DFT results

reaction IrCp(CO)2* → Ir(cyclo[CCHCHCHCH])(CO)2* + H* on Ir(111) | harmonic transition-state theory on rev-vdW-DF2 (remark: this method missed its lab check on barriers; an adsorbate's ring lies on the surface, and has nearly left its metal) | base-10 logarithm of the forward reaction rate constant in s⁻¹ at 200 °C 7.1 | base-10 logarithm of the forward reaction rate constant in s⁻¹ at 300 °C 8.2 | base-10 logarithm of the forward reaction rate constant in s⁻¹ at 400 °C 9.0 | 300 °C reverse rate constant per site at unit coverages, log10(k/s⁻¹) 3.8